Calculated properties

With DFT-PBE, we obtain for trigonal Ga₂CO (112̄0) (space group No. 156) (5.0 Å thin film) a γ_surf of 1.17 J m-2.

Calculations on a neutral indium monovacancy in indium antimonide-I (Sb-rich case, periodic cell with 32 atoms) with PET-OMat-S+D3(BJ) (machine-learned potential) yield an E_f of 1.90 eV.

Calculations on a sheet of TaPtS4 with DFT-PBE (remark: doubtful: the cell and its end members may not have kept one structure) yield an alloy formation energy referenced to the corresponding TaS₂ and PtS₂ sheets of 122.4 meV per atom.

Calculations on orthorhombic PZT 50/50 (space group No. 38) with DFT (r2SCAN) yield a calculated E_g of 2.63 eV.